PBEsol predicts that Al on Nb's site at the 1/2⟨111⟩ screw dislocation in Nb in Im-3m (Burgers vector 1/2⟨111⟩, line along ⟨111⟩, one defect per 8.5 Å of line) has a distance between Al and its closest neighboring atom at the core of 2.74 angstrom, a net charge of Al at the dislocation core from Löwdin population analysis of -0.58 e, a core-centre distance of the minimum-energy site of 3.2 angstrom and an excess Voronoi volume of the lowest-energy site, evaluated in the undecorated dislocation core of 0.8 %.